- BiMg2FeO6 (R3, rhombohedral): r2SCAN+rVV10 density ρ 6.12 g/cc, E_hull (compound itself excluded from the hull) 28 meV atom⁻¹, cohesive energy 4.80 eV atom⁻¹